{"formula": "polar orthorhombic (Pca21) ZrO2 with Sb on 12.5% of the cation sites and compensating vacancies on 3.12% of the O sites", "case": "stress-free, one quasi-random Zr28Sb4O62 cell", "xc": "r2SCAN+rVV10", "mean Bader charge of Sb [e]": 2.01, "mean Bader charge of Zr [e]": 2.68, "mean Bader charge of O [e]": -1.34}